Calculated properties

We ran rev-vdW-DF2 on Mo(C₆H₆)* on O-precovered Mo(110), 8.0 O nm⁻² (1.12 nm² cell) and found that its shortest molybdenum-molybdenum bond from adsorbate to surface is 2.54 angstrom, its maximum Mo-C bond length within the adsorbate is 2.35 angstrom and its longest intra-adsorbate C-C bond length is 1.43 angstrom.
We ran rev-vdW-DF2 on MoNI2 adsorbed on Mo/N-terminated β-Mo2N(001) (remark: some starts fell apart, so it may be short-lived) and found that its shortest molybdenum-molybdenum bond from adsorbate to surface is 2.43 angstrom, its shortest I–Mo bond length between adsorbate and surface is 2.83 angstrom, its shortest N–Mo bond length between adsorbate and surface is 2.08 angstrom, its maximum Mo-I bond length within the adsorbate is 3.09 angstrom and its intra-adsorbate Mo–N bond length is 1.82 angstrom.